When an O atom (bonded to 1 In and 3 Zn; 3.08 Å from the defect) at an O vacancy holding one H (charge +1; as H on metal; the missing O was bonded to 1 In and 2 Ga; nearest metals Ga at 1.8 Å, Ga at 2.0 Å, In at 2.5 Å, In at 3.2 Å and Zn at 3.2 Å) in a-InGaZnO4 (cooling rate 270 K/ps) is calculated with HSE06 on r²SCAN geometries (remark: such values missed their lab check; a learned potential made the glass; includes a lasting rearrangement of the glass), the quadrupole coupling C_Q of ¹⁷O is 4.29 MHz.